First-principles data

Zr4InSiC2 (space group P-6m2), (11-20) surface, 5.0 Å film | r²SCAN | γ_surf 2.04 J/m²
SrPdSi (space group P2₁3, #198), (001) slab, 13.0 Å slab | r²SCAN+rVV10 (remark: doubtful: it includes the strain energy of another functional's geometry) | γ_surf 1.30 J/m²
In₃Al₂P₃As₂ (space group Imm2, #44), (100) slab, 8.2 Å slab | PBEsol | γ_surf 0.70 J/m²
Ta₄W₃Mo₄ (space group C2/m, #12), (100) slab, 14.3 Å slab | HSE06 (remark: doubtful: it includes the strain energy of another functional's geometry) | γ_surf 3.50 J/m²
Ir₄Al (space group I4/m, #87), (001) slab, 9.6 Å slab | r²SCAN+SOC | γ_surf 2.94 J/m²
PdZn₃ (space group I4/mmm, #139), (100) slab, 3.7 Å slab | PBEsol | γ_surf 1.44 J/m²
TaCoAl2 (space group P4/mmm), (110) surface, 6.0 Å film | LDA (remark: doubtful: it includes the strain energy of another functional's geometry) | γ_surf 2.72 J/m²
Al₂GeTe (space group I-42d, #122), (110) slab, 6.3 Å slab | HSE06 | γ_surf 0.68 J/m²
KBaHgSb (space group F-43m, #216), (110) slab, 11.6 Å slab | HSE06 | γ_surf 0.33 J/m²
TaRh₄Al₅ (space group P4/mmm, #123), (110) slab, 8.3 Å slab | SG4 (remark: doubtful: it includes the strain energy of another functional's geometry) | γ_surf 2.22 J/m²
Ga3PAs2 (space group Cmc21), (110) surface, 11.6 Å film | r²SCAN+SOC (remark: doubtful: it includes the strain energy of another functional's geometry) | γ_surf 0.67 J/m²
BaCaAu₂ (space group Fm-3m, #225), (110) slab, 5.3 Å slab | LDA | γ_surf 0.67 J/m²
YWN₃ (space group Ama2, #40), (010) slab, 14.5 Å slab | r²SCAN+SOC (remark: doubtful: it includes the strain energy of another functional's geometry) | γ_surf 1.09 J/m²
HfPd₂Au₆ (space group C2/m, #12), (001) slab, 12.3 Å slab | PBEsol | γ_surf 1.28 J/m²
Zr₃Co₂Ga₄ (space group C2/m, #12), (110) slab, 14.9 Å slab | LDA (remark: doubtful: it includes the strain energy of another functional's geometry) | γ_surf 2.06 J/m²
MoRu₃Ni₂ (space group Amm2, #38), (010) slab, 4.0 Å slab | PET-OMat-S (machine-learned potential) | γ_surf 2.64 J/m²